First-principles data

[LAK on r2SCAN geometries] amorphous InGaZnO4 of low density (5.24 g/cm³), Zn atom (bonded to 4 O and 1 H; to 4 O without the defect; 2.01 Å from the defect) at interstitial H (charge -1; as H on metal; nearest metals In at 1.8 Å, Zn at 2.0 Å, Zn at 2.4 Å, Zn at 2.5 Å and In at 3.2 Å) (remark: such values missed their lab check; a learned potential made the glass; usually not the lowest form at this charge): electric quadrupole interaction constant C_Q(⁶⁷Zn) = -27.9 MHz